MACE-MPA-0 (machine-learned potential) gives orthorhombic SnGeS4 (space group P2221) (2/2 SL) an E_form of -0.32 eV/atom.
TM gives tetragonal AlNiRuCo (space group P4/mmm) (2/2 SL) (remark: doubtful: it includes the strain energy of another functional's geometry) an E_form of -0.20 eV/atom.
DFT-PBEsol predicts that monoclinic Sr6SeTeS4 (space group C2) has a hole effective mass mh* harmonically averaged over directions of 0.499 m_0.
PET-MAD-S 1.6 (machine-learned potential) predicts that hexagonal CuZr2P2 (space group P63/mmc) has an elastic tensor component C44 of 89.52 GPa, an ω_max(Γ) of the simulation cell of 404.2 cm⁻¹, a Poisson's ratio (Hill) of 0.284, a polycrystalline longitudinal sound velocity of 6.186 km s⁻¹, a polycrystalline shear wave velocity of 3.398 km s⁻¹ and a Debye temperature derived from elastic moduli of 442.4 K.
DFT (r2SCAN) predicts that Ag2Au2SnGeO4 (space group P-1) (2 + 2 superlattice) has an average bond length from Sn to its 2 closest atoms of 2.130 Å.
DFT-PBEsol predicts that tetragonal Bi2PbMg (space group P4/mmm) has a lattice constant a of 4.036 Å, a length of lattice vector c of 6.945 Å, a ρ of 9.534 g/cm3, a mean nearest-neighbor separation of 3.263 Å and an average bond length from Mg to its 10 closest atoms of 3.309 Å.
PBEsol+D3(BJ) gives trigonal Cd2SeS (space group P3m1) (1/1 SL) an atomic volume of 25.5 Å³ per atom.
DFT-PBEsol predicts that Pb3NBi (space group P63/mmc) has a DOS within ~0.4 eV of EF of 0.320 states/eV per atom.
rev-vdW-DF2 gives a two-dimensional structure of PbAt2 (untwisted bilayer, At over a subsurface At site of the other layer) an electron affinity (EA) of 4.13 eV.
DFT-PBEsol gives cubic AlNb6Sb (space group Pm-3) (1/1 SL) a DOS within ~0.4 eV of EF of 1.102 states/eV per atom.
revTPSS predicts that tetragonal MnVTa2 (space group P4/mmm) (remark: doubtful: it includes the strain energy of another functional's geometry) has an E_form of -0.14 eV/atom.
DFT-PBEsol predicts that monoclinic SnNiSr (space group C2/m) has a DOS within ~0.4 eV of EF of 0.533 states/eV per atom.
BEEF-vdW predicts that InAu2Sb (space group Amm2) has a DOS within ~0.4 eV of EF of 0.412 states/eV per atom.
DFT (r2SCAN) gives tetragonal NiRh4 (space group I4/mmm) an E_form of 0.03 eV/atom.
DFT-PBEsol predicts that orthorhombic Cu2Rb2SSe (space group Amm2) (remark: doubtful) has a hole effective mass mh* harmonically averaged over directions of 0.578 m_0.
HISS gives xenotime-type gadolinium arsenate a highest spin moment of any atom of 6.940 μB.
hybrid DFT (HSE06) gives monoclinic Al2K2SeS3 (space group Cm) an E_form of -1.24 eV/atom.
DFT (r2SCAN) predicts that tetragonal Pt4Co3Mo (space group I4/mmm) has a DOS within ~0.4 eV of EF of 0.784 states/eV per atom, a spin polarisation near the Fermi level of -31.60 % and a highest spin moment of any atom of 2.220 μB.
DFT (LDA) predicts that cubic AgYLi2 (space group F-43m) has a computed E_gap of 0.00 eV.
r²SCAN+D3(BJ) predicts that a two-dimensional structure of InSb2Te4 (2L, parallel, top-layer Te over bottom-layer Sb) has a bilayer binding energy of 0.362 J m⁻².
DFT-PBEsol predicts that cubic CoCr2 (space group Fd-3m) has a computed E_gap of 0.00 eV.
PET-OMat-S (machine-learned potential) gives monoclinic TiHfCa2Sb4 (space group P2/m) (1/1 SL) an atomic volume of 27.4 Å³ per atom.
r²SCAN+D3(BJ) predicts that CsLuTe2 (space group R-3m) has an atomic volume of 37.6 Å³ per atom.
DFT (LDA) predicts that VMoC2 (space group P3m1) (4 + 4 superlattice) has a DOS within ~0.4 eV of EF of 0.601 states/eV per atom and a highest spin moment of any atom of 0.001 μB.